DFT results

| crystal | symmetry | case | theory | remark | result |
|---|---|---|---|---|---|
| hexagonal WC | - | - | BLYP | - | in-plane ρλ product 23.77 10⁻¹⁶ Ω m²; product of resistivity and electron mean free path along the c direction 29.81 10⁻¹⁶ Ω m² |
| KLiSnN2 | P-4m2 | +0.5% biaxial strain in the (100) plane | r2SCAN | - | directionally averaged hole effective mass (harmonic mean) 1.774 mₑ; strain energy 0.181 meV atom⁻¹; average in-plane normal stress (+ tensile, − compressive) 0.636 GPa |
| InPtZn | Imma | - | PBEsol | - | near-Fermi-level density of states (DOS, window half-width ≈ 0.2 eV) 0.327 states/eV per atom |
| SnWO5 | I4mm | - | LDA | doubtful: it includes the strain energy of another functional's geometry | formation energy -2.01 eV per atom |
| TiCo | R-3m | - | PBE | - | near-Fermi-level density of states (DOS, window half-width ≈ 0.2 eV) 1.007 states/eV per atom; average electron speed at the Fermi level 3.785 10⁵ m/s |
| MgCdSSe | P3m1 | +2.4% uniaxial strain along [11-20] | PBEsol | - | lowest Γ-point phonon frequency excluding acoustic modes (imaginary reported as negative) 47.15 cm-1; average high-frequency dielectric constant 5.449; polarization-averaged long-wavelength refractive index 2.334 |
| SnWS3Se | Ima2 | - | PBEsol | - | near-Fermi-level density of states (DOS, window half-width ≈ 0.4 eV) 0.386 states/eV per atom |
| SnSi4Ge5 | Imm2 | +2% biaxial strain in the (001) plane | PBEsol | - | strain energy 6.718 meV atom⁻¹; average in-plane normal stress (+ tensile, − compressive) 2.456 GPa |
| Ni5AuZn6 | Pmmm | +1% uniaxial strain along [100], other dimensions held | PET-OMat-S (machine-learned potential) | - | strain energy 0.652 meV atom⁻¹; uniaxial stress σ (positive in tension) 1.635 GPa |
| CsPbSnBr5 | Fmmm | - | LDA | - | atomic volume 31.0 A^3/atom |
| ZrNb4C2N3 | R3m | - | PET-MAD-S 1.6 (machine-learned potential) | - | K0 263 GPa |
| In4P2AsSb | R3m | - | r²SCAN0 | - | computed direct gap Eg,dir 0.450 eV |